{"compound": "6R-TaS2", "space_group": "R3m", "system": "Bi substituting for S (site 4 of 4), 1 in 16", "method": "LDA", "density of electronic states g(E) within roughly 0.4 eV on either side of the Fermi level [states/eV per atom]": 0.530}
{"compound": "Ge3Se5Y8", "space_group": "R-3m, no. 166", "method": "BEEF-vdW", "density of electronic states g(E) within roughly 0.4 eV on either side of the Fermi level [states/eV per atom]": 0.265}
{"compound": "Ni8Sb", "space_group": "I4/mmm", "system": "neutral Ni vacancy (next to 10 Ni and 2 Sb), 27-atom cell", "method": "PBEsol", "density of electronic states g(E) within roughly 0.4 eV on either side of the Fermi level [states/eV per atom]": 1.520, "spin polarization around the Fermi energy [%]": -21.92, "net spin magnetization integrated over the cell [Bohr magnetons]": 4.811, "max. atomic spin moment m_s [Bohr magnetons]": 0.319}
{"compound": "C4MoSiW2", "space_group": "P3m1, no. 156", "method": "HSE06", "computed band gap [eV]": 0.00}
{"compound": "Mo3S2Se8W2", "space_group": "Cm, no. 8", "system": "2D slab, 2 ML", "method": "rVV10", "computed band gap [eV]": 1.14}
{"compound": "Ga4In2SeTe5", "system": "substitutional As impurity at the Te site (As_{Te}) (site 3 of 5) in a sheet, 1-in-15 replacement", "method": "PBEsol", "substitutional energy [eV]": 1.30}
{"compound": "Ca8Zn3CdSi4", "space_group": "Pm-3m", "method": "PET-OMat-S (machine-learned potential)", "formation energy [eV atom⁻¹]": -0.35}
{"compound": "NiRh2Ru7", "space_group": "P3m1, no. 156", "method": "SG4", "density of electronic states g(E) within roughly 0.4 eV on either side of the Fermi level [states/eV per atom]": 1.027}
{"compound": "MgAgF4", "space_group": "P21/c", "system": "(001) surface, 8.1 Å film", "method": "TASK", "density of electronic states g(E) within roughly 0.2 eV on either side of the Fermi level [states/eV per atom]": 0.750}
{"compound": "As2In7P5", "space_group": "I-4m2, no. 119", "system": "substitutional Zn impurity at the In site (Zn_{In}) (site 2 of 4), 1-in-14 replacement", "method": "PBEsol", "substitutional energy [eV]": 0.60}
{"compound": "Ba2In3Ga4Sn", "space_group": "P-4m2", "system": "neutral In-on-Ga antisite (site 3 of 3), 30-atom cell, from the pure elements", "method": "r2SCAN+D3(BJ)-ATM+SOC", "remark": "doubtful: it includes the strain energy of another functional's geometry", "formation enthalpy [eV]": 0.00}
{"compound": "Pb6S8SeSn6Te3", "space_group": "Cm, no. 8", "method": "PBEsol", "average nearest-neighbor distance around Se (CN = 6) [Å]": 3.008, "average nearest-neighbor distance around Te (CN = 6) [Å]": 3.126}